Calculated properties

Within DFT (PBEsol), trigonal Al5GaSb6 (P3m1, trigonal) is found to have a computed widest gap near the Fermi level of 0.825 eV and a computed gap between filled and empty levels of 0.825 eV.

Within DFT (PBE), scheelite-type CaMoO4 (I41/a) is found to have a lattice constant a of 5.289 Å and a lattice constant c of 11.57 Å. Experimentally, it has a = 5.226, c = 11.43 Å (scheelite, 298 K, X-ray diffraction).